Within DFT-r2SCAN, substitutional silver on the magnesium site (site 2 of 6) in ordered Mg0.75Zn0.25O [R3m] (16.7% Ag) is found to have a total spin moment per cell of 1 μB and a largest local spin magnetic moment μ_spin of 0.394 μB. Substitutional hydrogen on the oxygen site in cubic perovskite strontium metasilicate (1 in 24) was studied in DFT (LDA), where its total spin moment per cell equals 0.973 μB and its largest local spin magnetic moment μ_spin equals 0.340 μB.